1. ScAu2In (Fm-3m), (110) surface, 9.5 Å film: WC N(E) within ~0.2 eV of E_F 0.609 states/eV per atom
2. In4AlAs4Sb (Cm): PBEsol lattice parameter a 7.487 Å, lattice constant b 4.323 Å, cell length c 17.75 Å